crystal & symmetry & case & functional & result \\
\hline
Sr$_{2}$AuAg$_{3}$Al$_{4}$ & C222, No. 21 & Sn$_{Al}$ (site 2 of 3), sublattice concentration 1/12 & SevenNet-0 (machine-learned potential) & substitution energy E$_{sub}$ -0.14 eV \\
Ti2Fe3Sb2 & R3m & (11-20) surface, 10.4 Å film & HSE & ionization potential (IP) 4.33 eV \\
TaSn$_{3}$S$_{8}$ & C2/m, No. 12 & ultrathin sheet, 1 layer thick & r²SCAN & work function 5.57 eV \\
Zr$_{2}$AuC & P6$_{3}$/mmc, No. 194 & neutral V$_{C}$, simulation box of 32 atoms & r²SCAN & DOS within ~0.4 eV of E$_{F}$ 0.674 states/eV per atom \\
MgRhNiIn & F-43m, No. 216 & (110) slab, thickness t = 8.8 Å & HSE & DOS within ~0.2 eV of E$_{F}$ 0.393 states/eV per atom \\
Mg$_{5}$RhAg & P4/mmm, No. 123 & neutral V$_{Mg}$ (11-fold site), simulation box of 28 atoms & r²SCAN & average outward displacement of the defect's nearest neighbors -0.258 Å; max. displacement of host atoms 2.694 Å \\
Sc$_{3}$HfPd$_{4}$ & R-3m, No. 166 & (11-20) slab, thickness t = 11.6 Å & HSE & DOS within ~0.2 eV of E$_{F}$ 0.507 states/eV per atom \\
Ru$_{3}$Sn$_{7}$ & Im-3m, No. 229 & Pd$_{Ru}$, sublattice concentration 1/12 & MACE-MPA-0 (machine-learned potential) & substitution energy E$_{sub}$ -0.42 eV \\